{"compound": "Au6CuSn12", "space_group": "R-3, no. 148", "method": "r2SCAN meta-GGA", "V/N [Å3/atom]": 26}